First-principles data

## CaLaZnNbO6 [P1]
SG4 results
average ε_∞: 5.143
long-wavelength index of refraction (isotropic average): 2.268

## GaZn₂Ti₃ [P4/mmm], under biaxial strain of +1.5% in the (001) plane, other dimensions fixed
PET-OMat-S (machine-learned potential) results
lowest zone-centre optic mode frequency (negative when imaginary): 98.24 1/cm

## ilmenite-type NaNbO3 [R-3], -1% biaxial strain in the (0001) plane
vdW-DF2 results
calculated E_gap: 3.94 eV
observed: unstrained NaNbO3 (Pbcm): band gap 3.4 eV (photoconductivity)

## Al₄AgZnAu₄Sr₂ [C2/m]
AM05 results
remark: doubtful: it includes the strain energy of another functional's geometry
formation energy per atom: -0.49 eV/atom

## ordered Hg₀.₈Zn₀.₂S [I4̄m2], uniaxial strain ∥ [100]: -0.5%
Hartree-Fock results
calculated E_gap: 6.71 eV

## ordered Ti₀.₂Hf₀.₈ [R3̄m]
LDA results
remark: doubtful
volume: 19.6 Å3/atom

## cubic perovskite potassium tantalate, +3.6% [001]/[110] shear strain
LDA results
average ε_∞: 5.536
long-wavelength index of refraction (isotropic average): 2.353
observed: unstrained KTaO3 (Pm-3m): electronic permittivity 4.592; unstrained KTaO3 (cubic perovskite, Pm-3m): refractive index 2.24 (at 633 nm, 298 K)

## Pb₄CdSSe₄ [I4̄m2]
r²SCAN+rVV10 results
volume: 36.0 Å3/atom